| compound | symmetry | system | method | remark | result |
|---|---|---|---|---|---|
| H interstitial in amorphous In-Ga-Zn-O (In:Ga:Zn = 2:3:1) | - | 174-atom sample no. 2, Fermi level at the conduction band minimum, against ½H2 | HSE06 (relaxed in HSE06) | a learned potential made the glass; not checked against measurements | lowest defect formation energy over all sites, charge state +1 -1.33 eV; formation energy at the most stable site in charge state -1 (hydride only at charge -1) 0.34 eV |
| surface reaction CHCCHCHCCH_ads → CHCCHCHCC_ads + H_ads on single-crystal Mo(111) | - | - | RPBE//rev-vdW-DF2 | not checked against measurements | reaction energy with each species adsorbed separately -0.29 eV |
| N occupying the oxygen site in amorphous 5:1:6 In-Ga-Zn oxide | - | at an O site originally bonded to Ga at 1.82 Å, In at 2.15 Å, In at 2.16 Å | DFT-HSE06 | a learned potential made the glass; not checked against measurements, and a related check on crystals missed; a single hole may be bound too weakly; one site in one model; may include the glass's own relaxation | effective U of the defect -0.13 eV |
| zinc blende GeSi | - | Ga at the Si position, ordered model, charge -1, no free-carrier scattering, 1e20 defects/cm³ | PBEsol (partly with r2SCAN force constants) + T-matrix and Boltzmann transport | the same calculation in r2SCAN missed its lab check on dopants that give free carriers; the real, disordered material conducts heat much less well | LTC at 300 K with the defect modelled solely by its mass difference ΔM 81.5 W m⁻¹ K⁻¹; phonon thermal conductivity at 300 K with defect-induced force-constant changes but no mass difference 90.8 W m⁻¹ K⁻¹ |
| AlNi | Pm3̄m, no. 221 | step along [011] on the Al-terminated (100) surface, unreconstructed, one layer high, from the vicinal (5 -1 1) surface with terraces 10.1 Å wide, second lowest-energy edge termination in PBEsol at midway chemical potentials, whose least coordinated atom is Al with 6 neighbours, stoichiometric | DFT-PBEsol | - | relaxation-induced lowering of the step energy E_step per repeat unit along the edge 159 meV; total coordination deficit per step period relative to the terraces (r_cut = 2.98 Å) 6; step-edge repeat length 4.05 Å; h_step 2.86 Å |
| F-43m InAs containing 2.8×10²⁰ cm⁻³ of Si_In defects (1.56% of In sites) | - | periodic array of neutral dopants, at the undoped r2SCAN+rVV10 lattice, no spin-orbit coupling | TASK on r2SCAN geometries | not checked against measurements; the Fermi level is uncertain; the sampled k-points may miss some valleys | height of the Fermi level above the conduction band bottom 1.135 eV |
| InGaZnO₄ (amorphous, initially bare) after HCl adsorption to a surface coverage of 7.7 per square nanometer | - | removal of one surface atom as ZnCl2(g), 1.16 nm² cell | r2SCAN+rVV10 | not checked against measurements; a rebuilt layer, which a real surface needn't reach; an upper bound; one patch of a glass that a learned potential made | lowest-energy removal cost among the sites examined, any ligands taken off the surface 2.25 eV |
| Cl2 adsorbed on TiN(111), with a full layer of O in the places of the next N | - | coverage 1.08 per nm², reacted: split into 2 × Cl (on Ti), 1 Cl-Cl bond opened | r2SCAN+rVV10 | not checked against measurements; an idealized termination; other products may be lower | ΔE_ads, reactive, from the gas phase (exothermic < 0) -3.56 eV |